Within r²SCAN, C3Ge7Sn6 (Pm) is found to have a theoretical energy gap of 0.00 eV.

Ir2V3 (P4/mmm) was studied in PET-OMat-S (machine-learned potential), where its volume per atom equals 13.8 Å^3/atom.

Within GGA-PBEsol, manganese(III) fluoride (Pm-3m) is found to have a mass density of 3.333 g/cc, a nearest-neighbor distance averaged over all atoms of 1.910 angstrom, a unit cell dimension a of 3.821 angstrom and an avg. NN distance at the Mn site (6 neighbors) of 1.910 angstrom. Measurements on MnF3 (triclinic, distorted rhombohedral, P-1) find a density of 3.66 g/cm³ (powder, X-ray diffraction).

Within HSE06, CaLaSe2 (P4/mmm) (+0.75% biaxial strain in the (001) plane) is found to have a theoretical energy gap of 0.00 eV.

Within GGA-PBEsol, BrCl5K2V (I4mm) is found to have a net spin moment of 0.11 μB per atom.

Within r²SCAN, CrMoPt2Ti4 (P4/mmm) (remark: doubtful: the cells may be in different spin or electronic states, so their differences needn't come from the stated change) is found to have a c33 of 331.6 GPa and a c44 of 41.82 GPa.

Ag2GaGeO6Y (C2) was studied in r²SCAN, where its avg. NN distance at the Y site (6 neighbors) equals 2.249 angstrom.

Al2Ir2La (I4/mmm) was studied in rev-vdW-DF2, where its volume per atom equals 19.1 Å^3/atom.

ordered Cd0.6Hg0.2Zn0.2S (R3m) was studied in LDA, where its harmonic mean of the directional hole effective masses equals 0.222 m0.

Within r²SCAN, Hf2La2O5Se2 (I4/mmm) (+1.5% equibiaxial strain in (001)) is found to have an out-of-plane strain ε⊥ for the (001) orientation of -1.502 %.

Within N12, Fe2Mn2NiPdPt2 (C2/m) (remark: doubtful: it includes the strain energy of another functional's geometry) is found to have an E_form of -0.03 eV per atom.

ordered ZnSn0.5Ge0.5P2 (C2) (I-4 atomic arrangement) was studied in GGA-PBEsol, where its volume per atom equals 21.0 Å^3/atom.